We ran r²SCAN+rVV10 on TaLiCs2Se4 (space group #70) and found that its mean atoms-in-molecules (AIM) charge on Cs is 0.81 e, its mean atoms-in-molecules (AIM) charge on Li is 0.87 e, its mean atoms-in-molecules (AIM) charge on Ta is 1.79 e and its mean atoms-in-molecules (AIM) charge on Se is -1.07 e. When MoPuPaO6 (space group #163) is calculated with r²SCAN+U, the mean atoms-in-molecules (AIM) charge on Pa is 2.92 e, the mean atoms-in-molecules (AIM) charge on Pu is 2.52 e, the mean atoms-in-molecules (AIM) charge on Mo is 2.01 e and the mean atoms-in-molecules (AIM) charge on O is -1.24 e. When Ru2Ba2Ge2C (space group #12) is calculated with r²SCAN, the mean atoms-in-molecules (AIM) charge on Ba is 1.28 e, the mean atoms-in-molecules (AIM) charge on Ru is -0.30 e, the mean atoms-in-molecules (AIM) charge on Ge is -0.52 e and the mean atoms-in-molecules (AIM) charge on C is -0.91 e. We ran r²SCAN on AgCuHf4 (space group #123) and found that its mean atoms-in-molecules (AIM) charge on Cu is -1.24 e and its mean atoms-in-molecules (AIM) charge on Ag is -1.16 e. When HgCu2Cs3F9 (space group #5) is calculated with r²SCAN+U, the mean atoms-in-molecules (AIM) charge on Cs is 0.92 e, the mean atoms-in-molecules (AIM) charge on Cu is 1.42 e, the mean atoms-in-molecules (AIM) charge on Hg is 1.31 e and the mean atoms-in-molecules (AIM) charge on F is -0.77 e. When GeSbTe (space group #52) is calculated with r²SCAN+rVV10, the mean atoms-in-molecules (AIM) charge on Ge is 0.18 e, the mean atoms-in-molecules (AIM) charge on Sb is 0.09 e and the mean atoms-in-molecules (AIM) charge on Te is -0.27 e. When Ga6Zn12Au (space group #148) is calculated with r²SCAN, the mean atoms-in-molecules (AIM) charge on Au is -0.79 e, the mean atoms-in-molecules (AIM) charge on Zn is 0.11 e and the mean atoms-in-molecules (AIM) charge on Ga is -0.09 e. When CaY2Cu2Al7 (space group R-3m) is calculated with r²SCAN, the mean atoms-in-molecules (AIM) charge on Ca is 1.36 e, the mean atoms-in-molecules (AIM) charge on Y is 1.40 e, the mean atoms-in-molecules (AIM) charge on Cu is -1.73 e and the mean atoms-in-molecules (AIM) charge on Al is -0.10 e. When CuZr2B2 (space group #65) is calculated with r²SCAN, the mean atoms-in-molecules (AIM) charge on Zr is 1.57 e, the mean atoms-in-molecules (AIM) charge on Cu is -0.98 e and the mean atoms-in-molecules (AIM) charge on B is -1.08 e. We ran r²SCAN on Li2TlAlO4 (space group I-42m) and found that its mean atoms-in-molecules (AIM) charge on Li is 0.89 e, its mean atoms-in-molecules (AIM) charge on Tl is 1.48 e, its mean atoms-in-molecules (AIM) charge on Al is 2.55 e and its mean atoms-in-molecules (AIM) charge on O is -1.45 e. When In4Ni15V (space group #123) is calculated with r²SCAN, the mean atoms-in-molecules (AIM) charge on V is 1.16 e, the mean atoms-in-molecules (AIM) charge on Ni is -0.22 e and the mean atoms-in-molecules (AIM) charge on In is 0.54 e. When iron(II) aluminate (space group #1) is calculated with r²SCAN+U, the mean atoms-in-molecules (AIM) charge on Fe is 1.43 e, the mean atoms-in-molecules (AIM) charge on Al is 2.58 e and the mean atoms-in-molecules (AIM) charge on O is -1.65 e.